DFT results

| Compound | Case | Method | Highest occupied level of the slab (after the step, with any gaseous product gone, relative to vacuum) [eV] | Lowest unoccupied level of the slab (after the step, with any gaseous product gone, relative to vacuum) [eV] | Change in the cell's outward dipole (after the step, with any gaseous product gone, from the surface before the step) [e Å] |
|---|---|---|---|---|---|
| NH2/NH-terminated β-Si3N4(0001) (6.0 and 6.0 nm⁻², respectively) | reaction N-H* + Al(NMe2)3 → N-Al(NMe2)2* + HNMe2 (first ligand exchange), in-plane supercell area of 1.50 nm² | r2SCAN+rVV10 | -4.43 | -0.76 | -0.16 |